Task: estimate the GGA-PBE result for a sheet of SnBiAuTe4.
Answer: near-Fermi-level density of states (DOS, window half-width ≈ 0.2 eV) 0.696 states/eV per atom

Task: estimate the LDA+SOC result for the sodium antimonide NaSb in P4/mmm (remark: doubtful).
Answer: near-Fermi-level density of states (DOS, window half-width ≈ 0.2 eV) 0.305 states/eV per atom